Calculated properties

With DFT (PBEsol), we obtain for NbNa₃O₈ [I4̄2m] (remark: doubtful) an orientationally averaged effective hole mass (harmonic average) of 5.027 mₑ.
With DFT (PBE), we obtain for GeSi7 [Pmm2] (+4.5% shear strain between [100] and [010]) (remark: doubtful: the gap is so narrow that the bands may be inverted) an orientationally averaged effective hole mass (harmonic average) of 0.197 mₑ.
With GLLB-SC, we obtain for ordered Li₂Si₀.₅Ge₀.₅O₃ [Cm] (remark: doubtful: the differences between the cells may be largely numerical noise or rounding) an orientationally averaged effective hole mass (harmonic average) of 2.833 mₑ.
With PW91, we obtain for ZnHgCdSe₃ [Imm2] (remark: doubtful: the gap is so narrow that the bands may be inverted) an orientationally averaged effective hole mass (harmonic average) of 0.071 mₑ.
With r2SCAN meta-GGA, we obtain for PbSi₇C₈ [Pm] an orientationally averaged effective hole mass (harmonic average) of 0.613 mₑ.
With DFT (PBEsol), we obtain for In2GeSiO7 [Cm] (-3% biaxial strain in the (001) plane) an orientationally averaged effective hole mass (harmonic average) of 1.709 mₑ and a mean in-plane normal stress in the tension-positive convention of -5.790 GPa.
With DFT (PBE), we obtain for SiGe3O8 [P3m1] (remark: doubtful) an orientationally averaged effective hole mass (harmonic average) of 2.050 mₑ.
Calculations on Y6ScInN8 [P2/m] (+1% biaxial strain in the (001) plane) with DFT (PBE) yield an orientationally averaged effective hole mass (harmonic average) of 0.437 mₑ, an energy relative to the unstrained structure of 3.032 meV atom⁻¹ and a mean in-plane normal stress in the tension-positive convention of 3.532 GPa.